Computed values

compound	symmetry	case	method	remark	surface energy [J/m2]	experiment
fcc gold	-	(111) slab, 7.2 Å film	DFT (r2SCAN)	doubtful: it includes the strain energy of another functional's geometry	0.9	Au (fcc, Fm-3m): mean surface energy 1.4 J/m² (solid surface tension)
orthorhombic PtNiSi2 (platinum nickel silicide)	Pmc21	(010) slab, 11.7 Å film	DFT-PBE	-	2.0	-
orthorhombic W-Ag compound W4Ag	Fmmm	(010) slab, 8.9 Å film	DFT-PBE	-	2.5	-
trigonal Al3 As1 N2	P3m1	(11-20) slab, 4.9 Å film	PET-OMAD-S (machine-learned potential)	-	0.9	-
ilmenite-type sodium niobate	-	(10-11) slab, 17.9 Å film	DFT (r2SCAN)	doubtful: it includes the strain energy of another functional's geometry	0.7	-
rhombohedral LuAP (LuAlO3)	R3c	(11-20) slab, 7.9 Å film	PBE+D4	doubtful: it includes the strain energy of another functional's geometry	1.6	-
CsCl-type nickel monoaluminide	-	(110) slab, 8.2 Å film	PW91	doubtful: it includes the strain energy of another functional's geometry	1.5	-
L12-ordered Fe3Pt	-	(111) slab, 10.6 Å film	MACE-MPA-0 (machine-learned potential)	-	1.8	-
rhombohedral Al1 B1 N2	R3m	(11-20) slab, 7.2 Å film	DFT-PBE	-	1.2	-
B1 zinc oxide	-	(001) slab, 6.4 Å film	MACE-MPA-0 (machine-learned potential)	-	0.7	-
monoclinic Ge3 S1 Te2	Cm	(010) slab, 6.1 Å film	SevenNet-0 (machine-learned potential)	-	0.2	-
MgPb2	P-6m2	(11-20) surface, 5.2 Å film	DFT-PBEsol	-	0.4	-
orthorhombic ordered Zr0.5Ti0.5Ge	Amm2	(010) slab, 7.7 Å film	DFT-PBEsol	doubtful: it includes the strain energy of another functional's geometry	1.7	-
delta-tungsten mononitride	P-6m2	(11-20) slab, 7.2 Å film	PET-OMat-S (machine-learned potential)	-	1.8	-
cubic calcium sulfate (CaSO4)	F-43m	(110) slab, 6.0 Å film	PBEsol+D3(BJ)	-	0.2	-
orthorhombic InAlGaAs3 (indium aluminum gallium arsenide)	C2221	(110) slab, 16.5 Å film	DFT-PBEsol	-	1.1	-
cubic Ni-Mn-In compound Ni2MnIn	Fm-3m	(110) slab, 8.4 Å film	RPBE	doubtful: it includes the strain energy of another functional's geometry	1.2	-
NbCrN	P4/nmm	(100) surface, 4.5 Å film	DFT (LDA)	doubtful: it includes the strain energy of another functional's geometry	3.5	-
tetragonal yttrium tetraboride (YB4)	P4/mbm	(100) slab, 3.5 Å film	DFT (r2SCAN)	doubtful: it includes the strain energy of another functional's geometry	2.1	-
WC-type niobium nitride	-	(11-20) slab, 10.4 Å film	PET-MAD-S 1.6 (machine-learned potential)	-	3.3	-
ferruccite (sodium tetrafluoroborate)	Cmcm	(001) slab, 13.8 Å film	DFT (r2SCAN)	-	0.2	-
monoclinic Al2 Ga2 O8 Si1	C2/m	(001) slab, 15.0 Å film	DFT-PBE	-	1.5	-
cubic Ta-Mo-Co compound Ta2MoCo	Fm-3m	(110) slab, 6.6 Å film	DFT-PBEsol	-	2.8	-
orthorhombic Zr-Nb compound ZrNb2	Fmmm	(010) slab, 19.7 Å film	DFT-PBE	-	1.7	-
orthorhombic ordered W0.5Mo0.5	Cmmm	(010) slab, 9.0 Å film	DFT-PBE	-	3.1	-
orthorhombic cadmium antimonide (CdSb)	Pbca	(010) slab, 8.3 Å film	SevenNet-l3i5 (machine-learned potential)	-	0.3	-
trigonal Al1 B1 N1 P1	P3m1	(11-20) slab, 4.8 Å film	DFT-PBE	-	1.3	-
monoclinic Pt-Pd compound Pt4Pd	C2/m	(100) slab, 8.0 Å film	PET-MAD-S 1.6 (machine-learned potential)	-	1.9	-
rhombohedral nickel selenide	-	(11-20) slab, 9.8 Å film	DFT-PBE	doubtful: it includes the strain energy of another functional's geometry	0.5	-
monoclinic ordered Hf0.5Ti0.5O2	C2/m	(100) slab, 10.0 Å film	PET-OMAD-S (machine-learned potential)	-	1.3	-
zircon-type scandium phosphate	-	(110) slab, 9.4 Å film	DFT (r2SCAN)	doubtful: it includes the strain energy of another functional's geometry	1.0	-
alpha-sodium disulfide	P-62m	(10-10) slab, 17.6 Å film	PET-OMAD-S (machine-learned potential)	-	0.5	-